DFT results

Formula & Space group & Case & Method & Remark & E$_{vac}$ − E$_{F}$ [eV] \\
\hline
orthorhombic La$_{3}$Pd (100) & Pnma & film 3.6 angstroms in thickness & rev-vdW-DF2 & - & 3.05 \\
NiAu$_{5}$ & - & thin (100)-oriented layer, film thickness ca. 13 Å, Miller indices {100} referred to the underlying tetragonal lattice & rev-vdW-DF2 & - & 5.33 \\
Rh2UGe2 & P4/nmm & (100) surface plane, 6.2 Å thick & DFT (r2SCAN) & not the ground state; doubtful: the cell's symmetry or starting geometry may have kept it from a lower structure & 4.08 \\
hexagonal ZnIn$_{2}$S$_{4}$ & P6$_{3}$mc & two-dimensional (2D) nanosheet, 1 monolayer & DFT (LDA) & doubtful & 6.70 \\
tetragonal WSi (110) & P4/nmm & film 11.2 angstroms in thickness & DFT (r2SCAN) & - & 4.52 \\
TiPtNiZn & I-4m2 & (100) surface, 3.8 Å film & r2SCAN+rVV10 & doubtful & 4.58 \\
tetragonal LaRhGa$_{3}$ (100) & I4mm & film 8.6 angstroms in thickness & r2SCAN+SOC & - & 3.95 \\
tetragonal Zr$_{2}$ZnAl (100) & I4/mmm & film 4.3 angstroms in thickness & DFT (LDA) & - & 3.29 \\
hexagonal UPdSn (10$\bar{1}$0) & P6$_{3}$/mmc & film 4.3 angstroms in thickness & PBEsol+D3(BJ) & - & 4.60 \\
MoVTe4 & Cm & sheet, 2 layers & mBEEF & doubtful & 5.09 \\
tetragonal Ca$_{5}$PdAg$_{4}$ (110) & P4/mmm & film 7.6 angstroms in thickness & DFT (r2SCAN) & - & 2.88 \\
YScSe2 & R3m & (11-20) surface, 3.8 Å film & DFT (PBEsol) & - & 3.70 \\
tetragonal Hf$_{2}$PdGe$_{2}$ (100) & P4/mbm & film 13.1 angstroms in thickness & HSE12 & - & 3.52 \\
orthorhombic NbRh$_{5}$ (100) & Cmmm & film 5.7 angstroms in thickness & DFT (r2SCAN) & - & 4.73 \\
Sc4HfAl2 & R-3m & (10-11) surface, 12.3 Å film & hybrid DFT (HSE06) & - & 3.35 \\
tetragonal Ti$_{3}$Cu$_{2}$ (110) & I4/mmm & film 4.3 angstroms in thickness & BEEF-vdW & - & 4.40 \\
orthorhombic NbCoGe (010) & Pnma & film 7.4 angstroms in thickness & hybrid DFT (HSE06) & - & 4.58 \\
monoclinic Hf$_{4}$ZrC$_{2}$N$_{3}$ (100) & C2/m & film 4.7 angstroms in thickness & HSE12 & - & 4.19 \\
orthorhombic Ti$_{3}$MoIr$_{2}$ (100) & Cmmm & film 10.9 angstroms in thickness & DFT (PBEsol) & - & 4.69 \\
La3Ir3Ga2 & Cmcm & (010) surface, 11.8 Å film & r2SCAN+D3(BJ) & - & 2.90 \\
trigonal Pd$_{2}$Au$_{3}$CuSn$_{6}$ (10$\bar{1}$0) & P$\bar{3}$m1 & film 10.9 angstroms in thickness & hybrid DFT (HSE06) & - & 4.33 \\
tetragonal Rh$_{2}$PtIn (100) & I4/mmm & film 4.0 angstroms in thickness & DFT (PBEsol) & - & 4.81 \\
trigonal AuInSb (11$\bar{2}$0) & P3m1 & film 6.1 angstroms in thickness & HSEsol & - & 4.60 \\
IrBi2 & C2/m & (001) surface, 5.8 Å film & DFT (r2SCAN) & doubtful: the cells may differ in a second way, such as a distortion that only some of them made, so their differences needn't come from the stated change & 4.21 \\